First-principles data

Crystal; Space group; System; Method; Result; lab value
ThSi; Cmcm, No. 63; -; r2SCAN+rVV10; "crystal density 8.92 g/cm3; decomposition energy (negative if stable) 15 meV per atom; E_coh per atom 6.30 eV atom⁻¹; DOS(EF) 0.58 per eV per atom"; ThSi (Pnma): density 8.962 g/cm³ (X-ray)
NbIrTi6Hf16O48; Cmmm, No. 65; -; r2SCANh; average volume per atom 12 A^3/atom; -
Rb2S2; P-62m, No. 189; -; r2SCAN+rVV10; formation energy -1.1 eV atom⁻¹; -
Zr4Rb2O3N3; P3m1, No. 156; (0001) surface; DFT (r2SCAN); surface energy 0.2 J m-2; -
wurtzite AlAs; -; H_i; r2SCAN, against HSE06's band edges; "donor ionisation energy (EC − ED) 1.48 eV; acceptor level above the VBM 0.92 eV; trap depth of the deepest defect level, relative to the nearest band edge 0.92 eV; H⁺ interstitial formation energy at the valence band edge 1.27 eV"; -
TaAlBe8Pb2O14; Pmc21, No. 26; -; DFT (r2SCAN); "crystal density 6.63 g/cm3; decomposition energy (negative if stable) 33 meV per atom; E_coh per atom 6.11 eV atom⁻¹"; -
Mo5TaHTe6I2; P31, No. 144; -; DFT (r2SCAN); magnetic moment per atom 0.0 Bohr magnetons per atom; -
CuGeP14; P-1, No. 2; -; DFT (r2SCAN); average volume per atom 23 A^3/atom; -